Calculated properties

PBEsol on HSE06 geometries predicts that Ca on Ga's site next to Mn on Ga's site in wurtzite GaN (space group P63mc) (charge -1, spin 2, about Cs symmetry, nucleus: Ga with 4 N at 1.91 to 1.97 Å, 3.22 Å from the atom with the most spin, mean of 2 alike) (remark: the sign means little, as η is near 1) has a ⁶⁹Ga quadrupolar coupling constant C$_{Q}$ of 9.50 MHz.